First-principles data

B2 AlRh by r²SCAN => electron-phonon coupling strength λ 0.115, average distance an electron travels between collisions at 300 K 59.44 nm
Al3Zr2 (Fdd2, no. 43) by PBEsol => electron-phonon coupling strength λ 0.326, average distance an electron travels between collisions at 300 K 5.617 nm
AlNi (P2_13, no. 198) by PBEsol => electron-phonon coupling strength λ 0.160, average distance an electron travels between collisions at 300 K 12.94 nm
CrB-type YGe (Cmcm) by r²SCAN => electron-phonon coupling strength λ 0.323, average distance an electron travels between collisions at 300 K 7.398 nm